DFT results

DFT-LDA gives Br substituting for Se in TiSnS3Se [P3m1] (1 in 4) (remark: doubtful) a net μ_spin per cell of 0.001 μ_B and a highest spin moment of any atom of 0.000 μ_B.
HSE06@PBE gives MgCd2ZnS4 [P3m1, #156] a theoretical largest gap near EF of 2.547 eV and a theoretical energy separation between the highest filled and lowest empty states of 2.547 eV.
HSE06@PBE gives a (10-10) film of gallium monoarsenide (about 10 Å thick, with P for the outermost As) a theoretical bandgap energy of 1.81 eV.
PET-OMAD-S (machine-learned potential) gives Sc10InGaN12 [C2/m] an incompressibility of 196 GPa.